Computed values

The (010) surface of SrHOI (Pnma) (6.3 Å film) was studied in HSE06, where its valence band maximum below the vacuum level equals 5.9 eV.
A two-dimensional (2D) nanosheet of PtHf2Se3Te3 was studied in r²SCAN, where its valence band maximum below the vacuum level equals 5.1 eV.
NiMgO3(0001) (R-3) (film thickness 9.0 Å) was studied in r²SCAN, where its valence band maximum below the vacuum level equals 8.1 eV.
The (100) surface of KNaGdTaO5 (P4/nmm) (8.5 Å film) was studied in r²SCAN, where its valence band maximum below the vacuum level equals 4.1 eV.
trirutile VTa2O6(100) (film thickness 9.5 Å) was studied in sX-LDA (remark: not the ground state), where its valence band maximum below the vacuum level equals 7.0 eV.
Within r²SCAN+rVV10, the (110) face of CoCrO4 (cobalt chromate) (Cmcm) (film thickness 13.4 Å) is found to have a valence band maximum below the vacuum level of 5.5 eV.
Within HSE06, MgSr2S3(10-10) (P-3m1) (film thickness 14.0 Å) is found to have a valence band maximum below the vacuum level of 4.9 eV.
Within r²SCAN, NaGeP(11-20) (P6_3mc) (film thickness 9.0 Å) is found to have a valence band maximum below the vacuum level of 3.7 eV.
Within HISS, IrNaS2(11-20) (P-3m1) (film thickness 7.3 Å) is found to have a valence band maximum below the vacuum level of 5.4 eV.
Within r²SCAN, cubic potassium hexafluorogermanate(111) (film thickness 14.2 Å) is found to have a valence band maximum below the vacuum level of 8.6 eV.
In2Sr2O5(100) (C2/m) (film thickness 19.2 Å) was studied in GGA-PBEsol, where its valence band maximum below the vacuum level equals 4.1 eV.
Within MS0, the (010) face of HfGeO4 (hafnium germanate) (P2_12_12) (film thickness 10.0 Å) is found to have a valence band maximum below the vacuum level of 6.7 eV.
ordered Sn0.25Si0.75(100) (Pmmn) (10.1 Å film with H-terminated surfaces) was studied in HISS+SOC, where its valence band maximum below the vacuum level equals 5.2 eV.
Within r²SCAN, the (001) surface of Li2GeF6 (P42/mnm) (8.8 Å film) is found to have a valence band maximum below the vacuum level of 8.8 eV.
BeGeSb2(110) (I-42d) (film thickness 4.1 Å) was studied in GGA-PBEsol, where its valence band maximum below the vacuum level equals 4.9 eV.
PbMgS2(100) (C2/m) (film thickness 5.6 Å) was studied in GGA-PBEsol, where its valence band maximum below the vacuum level equals 4.7 eV.